First-principles data

GGA-PBEsol predicts that the PdAuNiSn$_2$ (11$\bar{2}$0) surface (space group P3m1, No. 156) (film thickness 6.5 Å) has an E$_{surf}$ of 1.0 J m⁻².
vdW-DF2 predicts that the Nb$_2$Ru (11$\bar{2}$0) surface (space group P$\bar{3}$m1, No. 164) (film thickness 6.7 Å) (remark: doubtful) has a density of states within about 0.2 eV of the Fermi energy of 0.970 states/eV per atom.
GGA-PBEsol predicts that a neutral Cu-on-Sb antisite (next to 1 Cu, 1 Fe and 2 Sb) in Fe$_3$CuSb$_{12}$ (space group R$\bar{3}$, No. 148) (32-atom simulation cell) has a density of states within about 0.4 eV of the Fermi energy of 0.631 states/eV per atom, a spin polarisation in the vicinity of the Fermi level of -14.43 %, a total magnetic moment per cell of 1.466 μB and a maximum site-projected spin moment of 1.169 μB.
HSE gives a C dopant on a Sb site in SbTeSe (space group C2/m, No. 12) (1/12 substitution) a substitution energy of 4.0 eV.
GGA-PBEsol gives Ta substituting for Nb in Nb3Mo4 (space group R-3) (1 in 12) a substitution energy of -0.1 eV.
HSE12s+SOC predicts that LaCoC (space group P21/c) (remark: doubtful) has a calculated energy gap of 0.3 eV.
GGA-PBEsol gives a Ni dopant on a Zn site in ordered Mg$_{0.625}$Zn$_{0.375}$ (space group P6$_3$/mcm, No. 193) (1/12 substitution) a density of states within about 0.4 eV of the Fermi energy of 0.341 states/eV per atom.
HSE12s predicts that the copper germanium telluride (010) surface (space group Imm2, No. 44) (film thickness 18.8 Å) (remark: doubtful: it includes the strain energy of another functional's geometry) has an E$_{surf}$ of 0.3 J m⁻².
rev-vdW-DF2 predicts that neutral H at an interstitial site in PdCu$_3$ (space group P6$_3$/mmc, No. 194) (24-atom simulation cell) has a density of states within about 0.4 eV of the Fermi energy of 0.311 states/eV per atom.
HISS predicts that the Sc$_5$In$_2$Al (100) surface (space group I4/mmm, No. 139) (film thickness 4.5 Å) (remark: doubtful: it includes the strain energy of another functional's geometry) has an E$_{surf}$ of 1.0 J m⁻².
LDA gives Cl substituting for O (3-fold site) in CsOsNO3 (space group Pnma) (1 in 12) a total magnetic moment per cell of 1 μB and a maximum site-projected spin moment of 0.494 μB.
r²SCAN predicts that a neutral I vacancy defect (site 1 of 4) in Li$_2$MnI$_5$ (space group Cm, No. 8) (32-atom simulation cell) has a total magnetic moment per cell of 17 μB and a maximum site-projected spin moment of 4.368 μB.
HSE predicts that the Ba$_3$Lu$_2$O$_6$ (101) surface (space group I4/mmm, No. 139) (film thickness 12.6 Å) has a valence band maximum below the vacuum level of 4.9 eV.
MACE-MPA-0 (machine-learned potential) predicts that Al8P5BiAs2 (space group Pm) has a ΔH$_f$ of -0.5 eV atom⁻¹.
r²SCAN+SOC predicts that Sc2Ru3Al (space group Cmmm) has a V/N of 15 Å3/atom.
r²SCAN predicts that CaH2 (space group Fm-3m) has a photon energy at which the absorption coefficient reaches 10 μm⁻¹ of 3.881 eV, a power reflection coefficient at 589 nm of 11.29 %, an optical constant n at 589 nm of 2.012, an extinction coefficient κ (λ = 589 nm) of 0.000, an optical constant n at 193 nm of 1.686 and an extinction coefficient κ (λ = 193 nm) of 0.705.
r²SCAN gives Sr$_2$PtIn$_6$ (space group P$\bar{3}$m1, No. 164) a ΔH$_f$ of -0.5 eV atom⁻¹.
HSEsol predicts that a Ni dopant on a Cu site in LaCuZnGa$_2$ (space group I$\bar{4}$m2, No. 119) (1/5 substitution) has a density of states within about 0.4 eV of the Fermi energy of 0.364 states/eV per atom.
GGA-PBEsol gives Nb$_5$CoRu$_5$Pt (space group Imm2, No. 44) a V/N of 15 Å3/atom.
r²SCAN gives the (11-20) surface of Cs2TcF6 (space group P-3m1) (9.3 Å film) (remark: doubtful: the average over energy may be far from the value at the Fermi level itself, and can even change the other way) a density of states within about 0.2 eV of the Fermi energy of 1.815 states/eV per atom.
GGA-PBEsol predicts that V2Cr2GaSe8 (space group Imm2) has a V/N of 19 Å3/atom.
MS2 predicts that Ti$_3$Pd$_3$Ge$_2$Si (space group P$\bar{6}$2m, No. 189) (remark: doubtful: it includes the strain energy of another functional's geometry) has a ΔH$_f$ of -0.8 eV atom⁻¹.
r²SCAN gives the C54 RuAl$_2$ (100) surface (film thickness 3.5 Å) a mean nearest-neighbour (NN) spacing of 2.354 Å, a height difference between the highest and lowest nuclei in the film of 2.701 Å and a minimum atomic pair distance r$_{min}$ of 2.262 Å.
PET-OMat-S (machine-learned potential) gives neutral interstitial N in Sc$_2$GaAl$_2$N$_5$ (space group Imm2, No. 44) (pure-element reservoirs, 50-atom supercell) (remark: doubtful) a formation energy E$_f$ of 2.0 eV.